First-principles data

r2SCAN run on tetragonal Ir1 La1 O1 Sb1 [P4/nmm], neutral Ir antisite on the La site (Ir_La), 32-atom cell finished: mean density of states in a window of roughly ±0.4 eV centred on E_F = 0.255 states/eV per atom
r2SCAN+SOC run on delafossite PdCoO2, Y incorporated on the Pd sublattice (Y_Pd), 1 in 7 finished: mean density of states in a window of roughly ±0.4 eV centred on E_F = 0.221 states/eV per atom
HSE06 run on trigonal Ca1 Cu2 Ge2 Y1 [P-3m1], neutral Cu antisite on the Ge site (Cu_Ge), 24-atom cell finished: mean density of states in a window of roughly ±0.4 eV centred on E_F = 0.293 states/eV per atom
optB86b-vdW run on trigonal C4 Si1 Ti2 W1 [P3m1] finished: mean density of states in a window of roughly ±0.4 eV centred on E_F = 0.358 states/eV per atom
PBEsol run on Ba3ZrRu2O9 [P63/mmc], neutral Ba vacancy (site 2 of 2), 30-atom cell finished: mean density of states in a window of roughly ±0.4 eV centred on E_F = 0.504 states/eV per atom
MS0 run on Hf3Te2 [I4/mmm], Re substituting for Hf (10-fold site), 1 in 15 finished: mean density of states in a window of roughly ±0.4 eV centred on E_F = 0.438 states/eV per atom
rev-vdW-DF2 run on tetragonal Co2 Hf1 Si2 [I4/mmm], Sb incorporated on the Co sublattice (Sb_Co), 1 in 10 finished: mean density of states in a window of roughly ±0.4 eV centred on E_F = 0.573 states/eV per atom
HSE06 run on La2Ti13Se12 [C2/m], far pair finished: mean density of states in a window of roughly ±0.4 eV centred on E_F = 0.467 states/eV per atom